gaseous COF2, name: carbonyl fluoride by ωB97X-D3(BJ) → zero point energy (ZPE) 0.388 eV
gaseous AsH2(SMe)⁻, doublet, anion of: (methanethiolato)arsine by ωB97X-D3(BJ) → zero point energy (ZPE) 1.412 eV, lowest harmonic wavenumber ν̃_min 58 1/cm, max. harmonic vib. freq. 3087 1/cm
gaseous GaHCl2, name: dichlorohydridogallium by ωB97X-D3(BJ) → zero point energy (ZPE) 0.260 eV
gaseous Co(O2CH)2⁻, triplet, rearranged, anion of: bis(formato)cobalt by ωB97X-D3(BJ) → zero point energy (ZPE) 1.245 eV
gaseous SiCl3(OCH2CF3), name: trichloro(2,2,2-trifluoroethoxy)silane by ωB97X-D3(BJ) → zero point energy (ZPE) 1.488 eV
gaseous Mo(iPrCp)H2, name: dihydrido(isopropylcyclopentadienyl)molybdenum by ωB97X-D3(BJ) → zero point energy (ZPE) 4.948 eV
gaseous GeCl2I2, name: dichlorodiiodogermane by ωB97X-D3(BJ) → zero point energy (ZPE) 0.125 eV, lowest harmonic wavenumber ν̃_min 68 1/cm, max. harmonic vib. freq. 460 1/cm
gaseous SnCl3(OtBu)⁺, doublet, cation of: (tert-butoxo)trichlorotin by ωB97X-D3(BJ) (remark: the ion is at best metastable) → zero point energy (ZPE) 3.484 eV
gaseous PdCp(OH), name: (cyclopentadienyl)(hydroxo)palladium by ωB97X-D3(BJ) (remark: a ground state's spin is unsure) → zero point energy (ZPE) 2.625 eV
gaseous W(CO)4(CNMe)⁻, doublet, anion of: tetracarbonyl(methyl isocyanide)tungsten by ωB97X-D3(BJ) → zero point energy (ZPE) 2.156 eV
gaseous Si2H6⁺, doublet, cation of: disilane by ωB97X-D3(BJ) → zero point energy (ZPE) 1.277 eV, lowest harmonic wavenumber ν̃_min 118 1/cm, max. harmonic vib. freq. 2327 1/cm
gaseous Zr(O)H2⁺, doublet, rearranged, cation of: dihydridooxozirconium by ωB97X-D3(BJ) → zero point energy (ZPE) 0.486 eV
gaseous SnI3⁻, singlet, anion of: tin triiodide by ωB97X-D3(BJ) → zero point energy (ZPE) 0.043 eV
gaseous TiCl(NH2)2, name: diamidochlorotitanium by ωB97X-D3(BJ) → zero point energy (ZPE) 1.365 eV, lowest harmonic wavenumber ν̃_min 108 1/cm, max. harmonic vib. freq. 3650 1/cm
gaseous GeMe3Cl⁻, doublet, in loosely held pieces, anion of: chlorotrimethylgermane by ωB97X-D3(BJ) (remark: the ion is at best metastable) → zero point energy (ZPE) 2.992 eV
gaseous LaCl2Br⁻, doublet, anion of: bromodichlorolanthanum by ωB97X-D3(BJ) → zero point energy (ZPE) 0.057 eV